DFT results

Within DFT-PBE, trigonal GaAl2N3 (P3m1) (+4.5% [11-20]/[1-100] shear strain) is found to have an electron effective mass m* of 0.23 m_e.
FeTaO4 (F222) was studied in DFT-PBEsol (remark: doubtful), where its electron effective mass m* equals 8.15 m_e.
Within DFT-r2SCAN, monoclinic hafnium germanate (HfGeO4) (Pc) is found to have an electron effective mass m* of 0.62 m_e.
Within DFT-PBE, monoclinic chromous fluoride (CrF2) (P21/c) is found to have an electron effective mass m* of 2.53 m_e.